DFT results

Ti4WRu3 (space group P4/mmm), (110) slab, film 8.6 angstroms in thickness by HSE => theoretical energy band gap 0.00 eV
TaNiAl2 (space group P4/mmm), (110) slab, film 4.0 angstroms in thickness by HSE03+SOC => theoretical energy band gap 0.00 eV
YIr3 (space group C2/m), (100) slab, film 12.9 angstroms in thickness by GGA-PBEsol => theoretical energy band gap 0.00 eV [experiment: bulk YIr3 (R-3m): band gap = 0 eV (a metal, no gap)]
BaMnFeP2 (space group I-4m2) by BEEF-vdW (remark: doubtful) => theoretical energy band gap 0.00 eV
GaB2P2Sb (space group P3m1), (11-20) slab, film 5.4 angstroms in thickness by HSE => theoretical energy band gap 0.00 eV
TaVSe5 (space group Pmn2_1) by rev-vdW-DF2 => theoretical energy band gap 0.31 eV
Sc3PtNi2 (space group P4/mmm), (101) surface, 12.0 Å film by HISS => theoretical energy band gap 0.00 eV
Hf3PtAl3Ge2 (space group P-62m) by GGA-PBEsol => theoretical energy band gap 0.00 eV